Task: estimate the MACE-MPA-0 (machine-learned potential) result for a neutral Bi vacancy in AuBi₂Y [No. 123] (relative to the pure elements, supercell of 32 atoms).
Answer: ΔEf 0.43 eV

Task: estimate the HSE06 result for a neutral Si vacancy (site 4 of 4) in NbSi4C5 [P3m1] (70-atom cell, from the pure elements) (remark: doubtful: it includes the strain energy of another functional's geometry).
Answer: ΔEf 8.54 eV

Task: estimate the PBEsol result for a neutral Ni vacancy (5-fold site) in CuNi₃Sb₄Sr₂ [No. 115] (relative to the pure elements, supercell of 30 atoms).
Answer: ΔEf 0.62 eV

Q: What does vdW-DF3-opt2 give for neutral Ca on the Mg site in BiCa₂MgSb [No. 36] (relative to the pure elements, supercell of 30 atoms) (remark: doubtful: it includes the strain energy of another functional's geometry)?
A: The ΔEf is -0.32 eV.

Q: What does r2SCAN+D4 give for neutral H at an interstitial site in Cl₂Cs [No. 139] (supercell of 30 atoms, under chlorine-rich conditions)?
A: The ΔEf is 2.23 eV.

Task: estimate the HSE06+D3(BJ) result for a neutral S vacancy (site 3 of 4) in S₂Se₂SnTi [No. 156] (relative to the pure elements, supercell of 48 atoms) (remark: doubtful: it includes the strain energy of another functional's geometry).
Answer: ΔEf 3.01 eV

Task: estimate the HSE06 result for a neutral native O interstitial in sodium sulfite [No. 147] (relative to the pure elements, supercell of 36 atoms) (remark: doubtful: it includes the strain energy of another functional's geometry).
Answer: ΔEf -2.48 eV

Q: What does r2SCAN+D4 give for a neutral Cd vacancy (site 4 of 6) in Cd₆STe₅ [No. 156] (relative to the pure elements, supercell of 36 atoms)?
A: The ΔEf is 2.80 eV.

Task: estimate the PBEsol result for a neutral Cs vacancy in Cs2Pd2CoS4 [Fmmm] (36-atom cell, from the pure elements).
Answer: ΔEf 2.23 eV

Task: estimate the LDA result for a neutral native Cs interstitial in Ag₃Cs₃P₂ [No. 166] (relative to the pure elements, supercell of 32 atoms) (remark: doubtful: it includes the strain energy of another functional's geometry).
Answer: ΔEf 1.12 eV

Task: estimate the PET-OMat-S (machine-learned potential) result for a neutral Ga vacancy in YMn2Ga2C [P4/mmm] (24-atom cell, from the pure elements).
Answer: ΔEf 1.56 eV

Task: estimate the r2SCAN result for neutral Ru on the Mn site (site 2 of 4) in Mn₈NbRu₃ [No. 156] (relative to the pure elements, supercell of 36 atoms) (remark: doubtful: the reference from which the result counts may be unsound).
Answer: ΔEf 0.16 eV

Q: What does AM05 give for neutral He at an interstitial site in CuPSr [No. 187] (relative to the pure elements, supercell of 24 atoms) (remark: doubtful: it includes the strain energy of another functional's geometry)?
A: The ΔEf is 1.01 eV.

Task: estimate the PBEsol result for a neutral Au vacancy in AuCuPtTi [No. 119] (relative to the pure elements, supercell of 32 atoms).
Answer: ΔEf 1.65 eV

Q: What does SevenNet-l3i5+D3(BJ) (machine-learned potential) give for a neutral S interstitial in Hf2Zr2S5Se3 [P3m1] (36-atom cell, from the pure elements)?
A: The ΔEf is 1.02 eV.

Q: What does PET-OMat-S (machine-learned potential) give for neutral Ni on the Pt site in Cu₆NiPt [No. 12] (relative to the pure elements, supercell of 32 atoms)?
A: The ΔEf is 0.58 eV.

Q: What does PBEsol give for a neutral Ga-on-Al antisite (site 2 of 3) in Ga2Al3N2P3 [P1] (30-atom cell, from the pure elements)?
A: The ΔEf is 0.68 eV.

Q: What does HSE06 give for a neutral Cu vacancy (site 4 of 4) in Cu₈ScSn₃ [No. 156] (relative to the pure elements, supercell of 36 atoms) (remark: doubtful: it includes the strain energy of another functional's geometry)?
A: The ΔEf is 0.71 eV.

Q: What does PBEsol give for neutral Al on the Pt site in AlCuPt₂ [No. 123] (relative to the pure elements, supercell of 32 atoms)?
A: The ΔEf is 0.69 eV.

Q: What does PET-OMat-S (machine-learned potential) give for a neutral As-on-Sc antisite (next to 3 As and 3 Te) in Sc8SiAs3Te4 [R-3m] (32-atom cell, from the pure elements)?
A: The ΔEf is 3.40 eV.

Q: What does PBEsol give for a neutral Sn vacancy in GeSi₆Sn [No. 25] (relative to the pure elements, supercell of 32 atoms)?
A: The ΔEf is 2.27 eV.

Q: What does N12 give for a neutral Cl vacancy in Cl₂GeY₂ [No. 166] (relative to the pure elements, supercell of 35 atoms) (remark: doubtful: it includes the strain energy of another functional's geometry)?
A: The ΔEf is 3.73 eV.

Q: What does PBEsol+D3 give for a neutral Ba vacancy in barium monosilicide [No. 62] (supercell of 32 atoms, under silicon-rich conditions) (remark: doubtful: it includes the strain energy of another functional's geometry)?
A: The ΔEf is 1.48 eV.

Q: What does PET-OMat-S (machine-learned potential) give for a neutral Zn vacancy (site 1 of 3) in Pt2Cu3Zn3 [Pmmm] (32-atom cell, from the pure elements)?
A: The ΔEf is 1.55 eV.